[HSE06+D3] SiAsS (P-1), +1.2% uniaxial strain along [100] (remark: without LO-TO splitting): highest zone-center phonon = 557 cm⁻¹
[SevenNet-l3i5 (machine-learned potential)] B7P2Bi3Sb2 (R3m), at 5 GPa (remark: without LO-TO splitting): highest zone-center phonon = 768 cm⁻¹
[SevenNet-l3i5 (machine-learned potential)] Pt2Cu3 (R-3m), -1.2% biaxial strain in the (0001) plane (remark: without LO-TO splitting): highest zone-center phonon = 252 cm⁻¹
[PBEsol] VGaF6 (R-3), +2.25% biaxial strain in the (0001) plane (remark: without LO-TO splitting): highest zone-center phonon = 632 cm⁻¹
[PET-OMAD-S (machine-learned potential)] TaRh2Zn (I4/mmm) (remark: without LO-TO splitting): highest zone-center phonon = 211 cm⁻¹
[PBEsol] Hf5Pt3 (P-4m2), +3% uniaxial strain along [001] (remark: without LO-TO splitting): highest zone-center phonon = 236 cm⁻¹
[PET-MAD-S 1.6 (machine-learned potential)] BaIn2PbCl6 (R3), on the lattice of SrIn2PbCl6 (remark: without LO-TO splitting): highest zone-center phonon = 238 cm⁻¹
[PBEsol] AgZnAlTe3 (Cm) (remark: without LO-TO splitting): highest zone-center phonon = 325 cm⁻¹
[r2SCAN] In4Al2P3Sb3 (P3m1), +1.6% uniaxial strain along [11-20], other dimensions held (remark: without LO-TO splitting): highest zone-center phonon = 420 cm⁻¹
[HSE06] δ-AuSn (P63/mmc), -0.5% uniaxial strain along [11-20] (remark: doubtful: differences from other cells or methods may come from unequal k-meshes, smearings or other settings; without LO-TO splitting): highest zone-center phonon = 157 cm⁻¹
[PBEsol] SrMgS2O8 (R-3), +1.5% biaxial strain in the (0001) plane (remark: without LO-TO splitting): highest zone-center phonon = 1149 cm⁻¹
[PET-MAD-S 1.6 (machine-learned potential)] MoZn3Ga3 (R-3m) (remark: without LO-TO splitting): highest zone-center phonon = 268 cm⁻¹